Simulation summary

irarsite (IrAsS) (P213) / r²SCAN, without spin-orbit coupling, over all directions / average electron effective mass 0.71 mₑ
AgPt2Se4 (P2/m) / r²SCAN+rVV10 / net magnetization 0.00 μB per atom
Ti4Fe2As3 (Amm2) / DFT-r2SCAN / net magnetization 0.00 μB per atom
Ag4Au3Ga (I4/mmm) / r²SCAN+rVV10 / bulk modulus B 128 GPa
La3SbO (Pm-3m) / r²SCAN+rVV10 / net magnetization 0.00 μB per atom
Zn2CoTeO6 (C2/c) / PBEsol+U, on the structure from r²SCAN+U / optical permittivity ε_opt 4.57
BaDy2O4 (Pnma) / r²SCAN+rVV10 / mean atomic volume 15.4 Å³/atom
kesterite Cu2BeSnSe4 / DFT-HSE06 / net magnetization 0.00 μB per atom
LiGaTeS (Pna21), temperature: 600, bands: hse06, carriers: electrons, doping: 19 / strained cells' levels (r²SCAN, without spin-orbit coupling) / deformation potential Ξ of the conduction band 1.3 eV
LaBiSe3 (Cmcm) / phonons at Γ and the response to a field (r²SCAN+rVV10) / AMSET input static dielectric constant ε0 44.5 / effective PO phonon energy ħω_PO 21 meV
Ba3Y2O6 (101) (I4/mmm) / DFT-r2SCAN / valence band maximum below the vacuum level 4.15 eV
ScPdGe (10-11) (P-62m) / DFT-r2SCAN / specific surface energy 1.58 J/m2